[rVV10] Bi2Sb4SeTe8 (C2/m), sheet, 2 layers: energy of cleavage = 0.43 J m⁻²
[r2SCAN+rVV10] (010) monoclinic TlNi3O6 surface (C2/m), 4.2 Å thin film: calculated bandgap = 0.00 eV
[DFT-HSE06] Ca3AgIn2 (P4/mmm), (110) surface, 5.2 Å film (remark: doubtful): DOS within ~0.2 eV of E_F = 0.413 states/eV per atom
[r2SCAN+D3(BJ)-ATM+SOC] monoclinic ordered SnS1.5Te0.5 (C2/m), sheet, 2-layer stack: calculated E_g (direct) = 0.888 eV
[DFT-PBEsol] rhombohedral Cs2Cu3HfF12 (R-3m), neutral native F interstitial (F_{i}), 36-atom cell, chemical potentials of the pure elements (remark: not the ground state; doubtful): energy of formation = -1.32 eV
[DSH] 21R-SiC, Se on the Si site (Se_{Si}) (site 1 of 7), dopant: Se, 14.3%: calculated occupied-unoccupied gap = 0.000 eV
[HSEsol] TaNb2Mo3 (Amm2), (010) surface, 4.8 Å film (remark: doubtful: it includes the strain energy of another functional's geometry): surface energy σ = 3.35 J m⁻²
[DFT-PBEsol] trigonal Ru3Co7Cu4 (P3m1): unit cell dimension a = 2.557 Å, unit-cell parameter c = 28.41 Å
[DFT-HSE06] scheelite-type BaWO4 (I4_1/a): calculated bandgap = 5.84 eV
[AM05] Ba2CaTaO6 (C2/m), neutral Ba interstitial, 30-atom cell, from the pure elements (remark: doubtful: it includes the strain energy of another functional's geometry): energy of formation = 1.16 eV
[DFT-PBEsol] (11-20) hexagonal VMo2CrN4 surface (P-6m2), 4.1 Å thin film: work function Φ = 4.15 eV
[DFT-r2SCAN] (11-20) rhombohedral RuPtAl4 surface (R-3m), 6.2 Å thin film: DOS within ~0.2 eV of E_F = 0.458 states/eV per atom